First-principles data

When an intermediate species in the vapor-phase ligand exchange of CuI with BH$_3$ producing CuH and BH$_2$I (singlet, not on the pathway, new bonds present alongside those to be cleaved) is calculated with r2SCAN-D4//ωB97X-D3(BJ) (remark: not checked against measurements), the H$_{rel}$ (298 K, separated reactants as zero) is -109.1 kJ/mol. When an intermediate species in the vapor-phase ligand exchange of SnCl$_2$ with BH$_3$ producing SnHCl and BH$_2$Cl (singlet state, old and new bonds both present) is calculated with ωB97M-V//ωB97X-D3(BJ) (remark: not checked against measurements), the H$_{rel}$ (298 K, separated reactants as zero) is -74.5 kJ/mol. When the reactant complex of the gas-phase ligand exchange SiH2I2 + AlH3 → SiH3I + AlH2I (singlet) is calculated with PBE0-D3(BJ)//ωB97X-D3(BJ) (remark: not checked against measurements), the H$_{rel}$ (298 K, separated reactants as zero) is -40.7 kJ/mol. We ran PW6B95-D3(BJ)//ωB97X-D3(BJ) on the post-reaction complex of the gas-phase protolysis Ir(CH2CHCH2)(CO)3 + HI → IrI(CO)3 + CH3CHCH2 (singlet) (remark: not checked against measurements) and found that its H$_{rel}$ (298 K, separated reactants as zero) is -125.0 kJ/mol.